First-principles data

Task: estimate the DFT-HSE06 result for the W(Ga) defect in cubic gallium phosphide.
Answer: distance between W and its nearest neighbor P in the +1 charge state 2.35 Å, W dopant offset from the lattice site at q = +1 0.06 Å, distance between W and its nearest neighbor P in the 0 charge state 2.33 Å, W dopant offset from the lattice site at q = 0 0.01 Å, distance between W and its nearest neighbor P in the -1 charge state 2.31 Å and W dopant offset from the lattice site at q = -1 0.02 Å

Q: What does r²SCAN+rVV10 give for an I atom (bonded to 3 Mo of the surface) of reacted HI (split into I (on Mo) and H (on Mo)) on Mo(110) (clean surface) (adsorption density 0.89 nm⁻²) (remark: other products may be lower)?
A: The shortest I–Mo_surf bond distance is 2.84 Å, the max. I-Mo bond length (adsorbate-substrate) is 2.87 Å and the vertical offset Δz from the highest non-H atom of the pre-adsorption surface is 2.3 Å.

Q: What does ωB97X-D3(BJ) give for gaseous TiI⁻ (triplet, anion of: titanium monoiodide)?
A: The zero-point energy EZP is 0.011 eV and the vibrational wavenumber in the harmonic approximation is 185 cm^-1.

Q: What does DD-PBE0 on HSE06 geometries give for interstitial C in β-Si3N4 (P63/m) (charge 0, spin 1, about Cs symmetry, nucleus: Si with 3 N at 1.71 to 1.74 Å and 1 C at 1.86 Å, 2.35 Å from the atom with the most spin)?
A: The net unpaired spin inside the atomic Voronoi polyhedron is 0.054 electrons.

Task: estimate the optB88-vdW//r²SCAN+rVV10 result for RuO4 adsorbed on a full inhibitor layer of pyridine (bound by pyridine → C5H4N* + ½ H2; 4.5 per nm²), less one molecule per cell, on clean TiN(100) surface (A = 1.78 nm² per cell) (remark: not checked against measurements; its electronic state is in doubt).
Answer: adsorption energy for molecular (undissociated) adsorption, negative if favourable -5.03 eV

Task: estimate the DFT-r2SCAN result for a Ga atom (neighbours O at 1.90, 1.90 and 1.91 Å; H at 1.56 Å; nearest metal Ga at 2.92 Å; 1.56 Å from the defect) at an O vacancy holding one H (charge -1; as H on metal; the missing O was bonded to 1 In and 2 Ga; nearest metals Ga at 1.4 Å, In at 1.9 Å, Ga at 2.1 Å, In at 3.4 Å and Ga at 3.5 Å) in In-Ga-Zn oxide (amorphous, 1:4:1 metal atomic ratio) (remark: not checked against measurements; a learned potential made the glass; metals trap two of the electrons, and in HSE06 such forms are almost never as stable as charge +1; without the cell's charged background, about 0.2 eV higher per unit of positive charge; with the core hole its sign may differ).
Answer: Ga 1s binding energy shift in the initial-state approximation, relative to the Ga mean in the pristine film 0.06 eV and initial-state Ga 1s core-level binding energy shift relative to the same atom in the defect-free structure -0.12 eV

Task: estimate the r²SCAN+rVV10 result for vacancy-compensated Sr-doped Pca2₁ Hf₀.₅Zr₀.₅O₂, Sr on 3.12% of cation sites and vacancies on 1.56% of O sites ((001)-oriented film at 0% biaxial strain, single Zr₁₆Hf₁₅SrO₆₃ special quasirandom structure).
Answer: average Bader charge of Sr 1.59 e, average Bader charge of Hf 2.73 e, average Bader charge of Zr 2.69 e and average Bader charge of O -1.36 e

Q: What does HSE06 ΔSCF on r²SCAN geometries give for an O atom (of a hydroxyl; neighbours Ga at 1.94 Å (which has 5 O), In at 2.26 Å (7 O); H at 0.975 Å; 0.97 Å from the defect) at interstitial H (charge -1; as a hydroxyl; nearest metals Ga at 2.4 Å, In at 2.6 Å, Zn at 2.7 Å, In at 2.7 Å and In at 2.9 Å) in In-Ga-Zn oxide (amorphous, 3:1:2 metal atomic ratio) (remark: a learned potential made the glass; metals trap two of the electrons, and in HSE06 such forms are almost never as stable as charge +1; includes a lasting rearrangement of the glass; without the cell's charged background, about 0.2 eV higher per unit of positive charge)?
A: The O 1s chemical shift in binding energy, referenced to the average of all O sites in the defect-free film is 1.42 eV.

Task: estimate the transition-state theory on ωB97M-V//r²SCAN+rVV10 result for tricarbonyl(cycloheptatriene)molybdenum adsorbed on a full inhibitor layer of acetic acid (bound by AcOH + OH* → C2H3O2* + H2O; 3.4 per nm²) on amorphous SiO₂ with 4.1 OH/nm² (1.45 nm² periodic slab, gas held at 10 Pa) (remark: not checked against measurements; one patch of a glass that a learned potential made; the slab has a lower form; with estimated vibrations).
Answer: log10 of the equilibrium fractional coverage by the intact molecule at 250 °C, ignoring reactions -7.1

Task: estimate the ωB97X-D3(BJ) result for gaseous SiCl2(NH2)2⁻ (doublet, anion of: diaminodichlorosilane) (remark: the ion is at best metastable).
Answer: zero-point energy EZP 1.512 eV

Task: estimate the rev-vdW-DF2 result for the reaction of adsorbed Ru(CH3CH(CH2)CH3)F4 with adsorbed H to give adsorbed RuF4 and CH3CH(CH3)CH3 on Al-terminated RuAl(100) (remark: this method missed its lab check; the saddle is only one stage's, and another may be higher; a much lower path may exist; DFT didn't follow the whole path).
Answer: activation barrier from reactants adsorbed at infinite separation 1.16 eV

Q: What does r²SCAN+rVV10 give for yttrium and niobium co-doped ZrO₂, antipolar orthorhombic phase (Pbca), at 6.25% and 6.25% of cation sites, respectively (polar-phase (001) in-plane lattice, ε∥ = -2%, this phase in its lowest-energy epitaxial orientation, single quasirandom Zr₂₈Y₂Nb₂O₆₄ supercell)?
A: The cell volume normalized per cation site is 33.82 Å³ and the in-plane film stress, averaged over the two in-plane directions (tensile > 0) is 0.5 GPa.

Task: estimate the r²SCAN+rVV10 result for the etch step (*Si)3Si• + COF2(g) → (*Si)3SiF + COF(g) (the dangling bond taking F from COF2) on Si(111), with one H on each top Si atom (1.15 nm² cell) (remark: its k-points omit Γ, so the gap may be too wide).
Answer: slab valence band maximum (VBM) including surface states, relative to vacuum, before reaction -5.06 eV, lowest unoccupied orbital energy of the initial slab on the absolute vacuum scale -3.95 eV and vacuum-aligned highest occupied level of the product slab, free of gaseous products -5.25 eV

Task: estimate the ωB97M-V//PBE0-D3(BJ) result for gaseous Rh(allyl)(cod) (cod: 1,5-cyclooctadiene).
Answer: ground-state spin multiplicity 1

Task: estimate the ωB97M-V//ωB97X-D3(BJ) result for the gas-phase dissociation MgCl(NHtBu)⁺ → Mg(NHtBu)⁺ (rearranged) + Cl (remark: not checked against measurements).
Answer: 0 K dissociation energy 3.63 eV

Task: estimate the r²SCAN + Landauer transport result for the Σ5 (310)[001] symmetric tilt grain boundary in bcc W (remark: this method missed its lab check; may not be converged).
Answer: RA product 1.13 fΩ m², average electron reflection coefficient 49.6 % and G/A (Landauer) 0.4388 ×10¹⁵ S/m²